DFT results

MnIrO₄ (space group Cmmm)
functional: RPBE
remark: not the ground state
D(E) averaged from about 0.2 eV below to about 0.2 eV above E_F: 0.477 states/eV per atom
spin polarization ratio near the Fermi energy: 49.28 %
highest spin magnetic moment among all atomic sites: 2.942 Bohr magnetons

MoReS2Se2 (space group Cm)
functional: PBE+D3(BJ)
D(E) averaged from about 0.2 eV below to about 0.2 eV above E_F: 0.420 states/eV per atom